Calculated properties

Calculations on an Al atom (bonded to 1 H at 1.77 Å and 4 N at 1.92 to 2.00 Å; bonded to the added H; 4.2 Å into the Al0.25Ga0.75N from the interface at the Ga face (0001) of GaN) at interstitial H (charge -1; 4.8 Å into the Al0.25Ga0.75N from the interface at the Ga face (0001) of GaN) in a stack of fully strained Al₀.₂₅Ga₀.₇₅N on (0001) GaN with PBEsol ΔSCF on HSE06 geometries (remark: atoms' shifts narrowly missed their lab check; one small model of the interface; the alloy is an ordered stand-in; the frozen core made Al's shifts 12% off in test molecules) yield an Al 2p binding energy shift with respect to the same atom without the defect of -0.60 eV and an Al 2p chemical shift due to initial-state effects, relative to the same atom in the defect-free system of -0.51 eV.
Calculations on an In atom (bonded to 7 O; to 6 O without the defect; 2.59 Å from the defect) at interstitial H (charge -1; as a hydroxyl; nearest metals In at 2.6 Å, In at 2.7 Å, In at 2.7 Å, In at 2.9 Å and In at 2.9 Å) in amorphous In2O3 with LAK on r²SCAN geometries (remark: such values missed their lab check, which had only other elements; a learned potential made the glass; metals trap two of the electrons, and in HSE06 such forms are almost never as stable as charge +1; includes a lasting rearrangement of the glass) yield a QCC C_Q for In-115 of 185 MHz.
With r2SCAN meta-GGA, we obtain for an O atom (bonded to 3 In and 1 Zn; 3.68 Å from the defect) at an O vacancy with one H 3.9 Å away (charge +1; as H on metal; the missing O was bonded to 1 In and 3 Zn; the metals nearest to the vacant site are Zn at 2.0 Å, Zn at 2.1 Å, Zn at 2.4 Å, In at 2.5 Å and In at 3.0 Å) in amorphous multicomponent oxide with In, Ga and Zn cations in a mole ratio of 3:1:1 (remark: such values missed their lab check; a learned potential made the glass) an oxygen-17 quadrupolar coupling C_Q of 1.89 MHz and an asymmetry parameter of the nuclear quadrupole interaction of 0.62.
With PBEsol ΔSCF on r²SCAN+rVV10 geometries, we obtain for an O atom (in CH3O3S, which has no bond to the surface; bonded to S; accepting an H bond from N, accepting an H bond from O; one of 3 alike) of reacted MeSO3H (split into CH3O3S (with no bond to the surface) and H (on N)) on amorphous Si2N2O with 1.7 NH2, 3.4 OH and 3.4 NH per nm² (coverage 0.85 per nm²) (remark: not checked against measurements; one small patch, and a learned potential made the glass; the surface is metastable, as it has a lower form; other products may be lower) a ΔBE(O 1s) relative to gas-phase MeSO3H (O bonded to S) of -2.27 eV.
With DFT (PBEsol), we obtain for the open ledge with line direction [112̄] on the (111)-oriented surface of nickel disilicide (fluorite structure, unreconstructed, terrace ending in a whole Si-Ni-Si layer, one layer high, from the vicinal (597) surface with terraces 13.3 Å wide, second lowest-energy edge termination in PBEsol at midway chemical potentials, whose least coordinated atom is Si with 5 neighbours, with 1 more Si atom per period than the crystal and its terraces would have, for the Si atom with 5 neighbours within 2.80 Å) an atomic shift from the bulk-truncated position perpendicular to the vicinal plane (positive toward the vacuum) of -0.24 Å and a mean bond-length relaxation (d − d_bulk)/d_bulk of -2.8 %.
Calculations on substitutional Ti on the Hf site complexed with substitutional F on the O site in hafnon (hafnium silicate) (charge 0, spin 1/2, about Cs symmetry, nucleus: Si with 4 O at 1.63 to 1.64 Å, 3.58 Å from the atom with the most spin) with PBEsol on HSE06 geometries yield an atomic spin population (Voronoi partitioning) of 0.001 electrons.
Calculations on Mg on Al's site next to Y on Al's site in wurtzite AlN in P63mc (charge +1, spin 1, about C1 symmetry, nucleus: Al with 4 N at 1.86 to 1.90 Å, 3.31 Å from the atom with the most spin) with DD-PBE0 on HSE06 geometries (remark: the isotropic part lacks core polarization) yield an isotropic ²⁷Al HFCC of -14.6 MHz and a ²⁷Al dipolar hyperfine coupling b (A∥ = a_iso + 2b) of 0.49 MHz.
Calculations on solid Fe(C8H7F3NOS)2(OtBu) (C8H7F3NOS has SMILES Cc1nc(C=C([O-])C(F)(F)F)sc1C) (molecular crystal, space group P-1, 2 formula units per primitive cell) with rev-vdW-DF2 (remark: this method missed its lab check on differences between like compounds; melting and decomposition are ignored; this method overstates metal-organics' vapor pressures, on average over tenfold; a very soft mode may overstate the entropy and pressure; this functional's sublimation energies depend on the pseudopotentials) yield a log10 of the vapor pressure in Pa at 25 °C of -10.6, a log10 of the vapor pressure in Pa at 175 °C of -0.3, a log10 of the vapor pressure in Pa at 225 °C of 1.8, a log10 of the vapor pressure in Pa at 275 °C of 3.4 and a T_sub at a vapor pressure of 1 Torr of 508 K.
Calculations on the aqueous conversion of [Ge(C2H3NO2)(OH)3]⁻ (trigonal bipyramidal, singlet, ligand bound by 1 O on N and 1 carbonyl O) to [Ge(C2H4NO2)(OH)4]⁻ (trigonal bipyramidal, singlet, ligand bound by 1 O on N, protonated at amide N) (balanced by liquid water; ligand, in any protonation state: acetohydroxamate) with ωB97M-V/SMD//B3LYP-D4 with 12 explicit outer waters and a learned potential's vibrations (remark: not checked against measurements; unsure by about 10 kJ/mol) yield a standard-state Gibbs free energy change (25 °C) of 11.0 kJ/mol.
With r2SCAN meta-GGA, we obtain for CdTe (F-43m) with Na on 6.25% of the Cd sites (9.0×10²⁰ cm⁻³) (periodic array of neutral dopants, at the undoped r2SCAN+rVV10 lattice) (remark: the same calculation in HSE06 missed its lab check) a relative change in the optical effective mass due to spin-orbit coupling for the undoped host at the same hole density in the rigid-band approximation of 15 %.
Calculations on the gas-phase dissociative electron attachment e⁻ + SnH(OMe)3 → SnH(OMe)2 + OCH3⁻ with CCSD(T)//ωB97X-D3(BJ) (remark: not checked against measurements) yield a thermodynamic energy threshold E_thr at 0 K of 1.88 eV.
Calculations on the metal atom (of those within 4 Å) whose 1s level changes most at interstitial H (charge +1) in amorphous In-Zn-O with In:Zn = 2:1 with LAK ΔSCF on r²SCAN geometries (remark: not checked against measurements; a learned potential made the glass; some sites include a lasting rearrangement of the glass) yield a 1σ spread of the In 3d core-level binding-energy shift over 18 sites where that atom is In of 0.23 eV.
Calculations on the O vacancy in rutile tin dioxide (charge +2) with r²SCAN + T-matrix (remark: not checked against measurements; the defect's scattering is probably a little low; a charged defect's resonance can depend on the cell's size; a lower structure may have been missed; this charge state may not be the stable one) yield a lowest frequency of resonant phonon scattering, identified from phase shifts, sharp or broad of 3.5 THz.
With RPBE + harmonic transition-state theory on rescaled rev-vdW-DF2 geometries and vibrations, we obtain for nitrogen outdiffusion at the rhodium (100) surface (the most weakly bound atom of an adsorbed layer of 10.4 N atoms/nm² (6 per cell), with the others left on the surface, from its most stable site 2.15 to 4.3 Å deep to that up to 2.15 Å deep) (remark: not checked against measurements; a whole plane shifted sideways, so it may depend on the slab's size) a log₁₀ rate constant (s⁻¹) at 200 °C of 5.5, a log₁₀ rate constant (s⁻¹) at 300 °C of 6.8 and a log₁₀ rate constant (s⁻¹) at 400 °C of 7.7.
With PBEsol on HSE06 geometries, we obtain for P on Si's site next to Sc on Si's site in 4H-SiC in P63mc (4H polytype, charge +1, spin 1/2, on the quasi-cubic site of Si and the quasi-cubic site of Si, about C1 symmetry, nucleus: Si with 4 C at 1.86 to 1.88 Å, 1.86 Å from the atom with the most spin) an atomic spin population (Voronoi partitioning) of 0.005 electrons.
Calculations on an O atom (bonded to 1 In and 2 Ga; 2.83 Å from the defect) at interstitial H (charge -1; as H on metal; nearest metals Ga at 1.5 Å, Ga at 2.7 Å, Ga at 2.9 Å, In at 3.2 Å and Ga at 3.3 Å) in amorphous In-Ga-O with In:Ga = 1:5 with LAK on r²SCAN geometries (remark: such values missed their lab check; a learned potential made the glass; usually not the lowest form at this charge; includes a lasting rearrangement of the glass) yield an oxygen-17 quadrupolar coupling C_Q of 5.58 MHz.
With rev-vdW-DF2//r²SCAN+rVV10, we obtain for the ligand transfer F* + Hacac → acac* + HF, which hands acac to a top Li atom (originally bonded to 5 F) on LiF (100) (1.18 nm² cell) (remark: not checked against measurements) a ΔE_ads before reaction (negative if bound) of -0.50 eV.
Calculations on a surface Zn atom (bonded to 3 O, and to C and Zn of the adsorbate; 1.2 Å below the adsorbate-free surface's top heavy atom) beside intact adsorbed ZnEt2 on hydroxyl-covered wurtzite-type ZnO(0001) bearing 5.6 bridge-bonded OH groups per square nanometer (coverage 0.92 per nm²) with r²SCAN on r²SCAN+rVV10 geometries (remark: the slab has an unscreened polarization field; at best metastable, as a reacted form is lower; a bond of the surface opens) yield a Bader effective charge of zinc in the ground state of 1.20 e and a Bader charge on core-ionised Zn, counting the hole's positive charge of 1.74 e.
Calculations on a Ga atom (neighbours O at 1.81, 1.83, 1.83 and 1.84 Å; nearest metal Ga at 3.10 Å; 2.43 Å from the defect) at interstitial H (charge +1; as a hydroxyl; nearest metals Ga at 2.4 Å, Ga at 2.5 Å, In at 2.6 Å, In at 2.6 Å and In at 2.7 Å) in amorphous In-Ga-O with In:Ga = 1:1 with r²SCAN ΔSCF (remark: not checked against measurements; a learned potential made the glass; without the cell's charged background, about 0.2 eV higher per unit of positive charge) yield a core-electron binding energy shift ΔCEBE of Ga 2p from the Ga mean in the defect-free film of 0.22 eV.
With r²SCAN+rVV10, we obtain for Ge(111), with one Cl on each top Ge atom, after adsorbing 0.8 O per nm² (1.25 nm² cell) (remark: a rebuilt layer, which a real surface needn't reach) a mean QTAIM (Bader) atomic charge in the starting surface, surface Ge subsequently bonded to 1 added O of 0.26 e, an average Bader charge on surface Ge atoms with 1 added O, after surface modification of 0.89 e, an avg. Ge-Ge back bond length, surface before modification, intact bonds, surface Ge with 1 added O of 2.439 Å and a mean Ge–Ge back-bond length after modification, intact back bonds of surface Ge bonded to 1 added O of 2.421 Å.
With PBEsol ΔSCF on r²SCAN+rVV10 geometries, we obtain for a B atom (in BH2; bonded to 2 H, and to 3 Co of the surface) of the adsorbed product of the step BH3 → BH2* + H* on bare Co(0001) (coverage 1.19 per nm²) (remark: its lab check passed, but had no case like this; the product may have lower forms) a B 1s binding energy (referenced to the Fermi level, calibrated to one measured line) of 188.42 eV.
With ωB97M-V//ωB97X-D3(BJ), we obtain for the gas-phase formation of GaClF₂ and SiCl₃F from GaF₃ and SiCl₄ via ligand exchange a κ_Eckart (highest TS, 100 °C) of 1, a κ_Eckart (highest TS, 200 °C) of 1, a κ_Eckart (highest TS, 300 °C) of 1 and a κ_Eckart (highest TS, 400 °C) of 1.
With ωB97M-V//r²SCAN+rVV10, we obtain for the ligand transfer F* + HBr → Br* + HF, which hands Br to a top Ca atom (originally bonded to 7 F) on CaF₂ (111) (1.52 nm² cell) (remark: not checked against measurements) a ΔE_rxn (separated reactants → separated products) of -0.28 eV, a reaction energy from the separated reactants to the adsorbed products, before desorption of -0.61 eV and an energy to desorb the gaseous product of 0.33 eV.
Calculations on the etch step (*O)2SiF(OH) + HF(g) + NH3(g) → (*O)2SiF2 + H2O(g) + NH3(g) (HF replacing OH, with NH3 as the proton's relay) on hydroxylated (0001) surface of α-quartz SiO₂ with 9.7 geminal Si-OH groups per nm² (1.44 nm² cell) with r²SCAN+rVV10 (remark: this method missed its lab check on barriers; a higher saddle may lie on the way; a proton is already shared or passed in the adsorbed state; the saddle covers only a later part of the step; the saddle may be that of another motion) yield an activation energy from the adsorbed state of 0.75 eV.